Computed values

compound	space group	case	method	remark	result
rock-salt indium nitride	Fm3̄m, cubic	bismuth atom occupying an indium lattice site (Bi_{In}), 1 of 16 replaced	DFT (r2SCAN)	-	substitution energy 1.95 eV
CsRbSb₂S₄	C2, monoclinic	-	DFT (r2SCAN)	-	lattice constant a 9.198 Å; lattice constant b 10.27 Å; lattice constant c 6.890 Å
Sc₄AuGa₃	Pmm2, orthorhombic	neutral scandium-site vacancy (V_{Sc}) (next to 1 Au and 6 Ga), simulation box of 32 atoms	DFT-PBEsol	-	density of states within about 0.4 eV of the Fermi level 0.802 states/eV per atom
Ag₃Zn₃In	P6₃/m, hexagonal	-	DFT (r2SCAN)	-	density of states within about 0.4 eV of the Fermi level 0.235 states/eV per atom
Cd₅HgTe₆	R3, rhombohedral	neutral tellurium-site vacancy (V_{Te}) (site 3 of 4), simulation box of 24 atoms	DFT (r2SCAN)	-	mean outward shift of the defect site's first shell of neighbours -0.099 Å; largest shift of a host atom 1.730 Å
LiTlSSe	I2₁2₁2₁, orthorhombic	-	hybrid DFT (HSE06)	-	calculated widest gap near the Fermi level 1.926 eV; calculated gap between filled and empty levels 1.926 eV
NiAlNO	P4/nmm	(100) surface, 5.3 Å film	DFT (r2SCAN)	-	work function 4.20 eV
KAsSeO₆	P312, trigonal	-	hybrid DFT (HSE06)	-	lattice constant a 4.804 Å; lattice constant c 6.121 Å; density 3.922 g/cm³; mean distance to the nearest neighbour 1.905 Å; shortest distance between two atoms 1.796 Å
CaLaCuTe₃	Cmcm, orthorhombic	mercury atom occupying a copper lattice site (Hg_{Cu}), 1 of 6 replaced	hybrid DFT (HSE06)	doubtful: it includes the strain energy of another functional's geometry	substitution energy 1.44 eV
half-Heusler HfRuSb	-	-	DFT (r2SCAN)	-	lattice constant a 6.284 Å; density 10.74 g/cm³; mean distance to the nearest neighbour 2.721 Å; shortest distance between two atoms 2.721 Å
W₄C₃ (112̄0) surface	R3̄m, rhombohedral	film 7.5 angstroms in thickness	DFT (r2SCAN)	-	surface energy 2.51 J/m²
MoPtPdNi (110) surface	P4mm, tetragonal	film 3.8 angstroms in thickness	EV93	-	calculated band gap 0.00 eV